Simulation summary

[rev-vdW-DF2] hydroxylated monoclinic HfO2(-111), with 2.3 terminal OH and 2.3 bridging OH per nm², band of the antisymmetric Hf-O stretch of O bonded to two Hf (mixed with the antisymmetric Hf-O stretch of O bonded to three Hf; one mode per cell) at the reacting site after the step (O)2HfCl2* + H2O → (O)2HfCl(OH)* + HCl (earlier: HfCl4 binds at O-H and loses Cl as HCl, then the grafted group loses Cl as HCl to another O-H), 1.3 nm² cell (remark: not checked against measurements; the product may have lower forms): out-of-plane IR intensity per cell = 0.2 km/mol